Formula  Symmetry  Case  Theory  Remark  Formation energy [eV per atom]
MoSnSe4  #8  two-dimensional (2D) nanosheet, 1 layer  DFT (LDA)  doubtful: it includes the strain energy of another functional's geometry  -0.20
monoclinic cobalt monogermanide  -  -  r2SCAN+rVV10  doubtful: it includes the strain energy of another functional's geometry  -0.11
Co3CuNi  Cm  -  DFT (r2SCAN)  -  0.06
CdBeMgSe3  #9  -  hybrid DFT (HSE06)  -  -1.00
Al2GaSb3  #9  -  PET-OMat-S (machine-learned potential)  -  -0.14
ordered Cs0.5Rb0.5Ag3Se2  #8  -  DFT-PBEsol  -  -0.42
Bi2Ag2Ba  #11  -  hybrid DFT (HSE06)  doubtful: it includes the strain energy of another functional's geometry  -0.48
ordered BaIrAl0.5In3.5  #10  -  DFT-PBEsol  -  -0.44
plutonium dodecaboride (PuB12)  #225  -  DFT-PBEsol  -  -0.29
TaTi2Hf3N6  #12  -  DFT (r2SCAN)  -  -1.75
AlIn2As2Sb  #119  -  SCAN+rVV10  doubtful: it includes the strain energy of another functional's geometry  -0.29
AgPt2Mg4  #166  -  LDA+SOC  -  -0.59
In12C2P3N  #1  -  DFT-PBEsol  -  0.31
Zr3Au3Cu2  P-62m  -  r2SCAN+D3(BJ)-ATM  -  -0.42
BiSnCsI5Br  #9  -  DFT (r2SCAN)  doubtful: it includes the strain energy of another functional's geometry  -1.00
Co6ZnCd2Si3  Cmmm  -  SevenNet-0 (machine-learned potential)  -  -0.26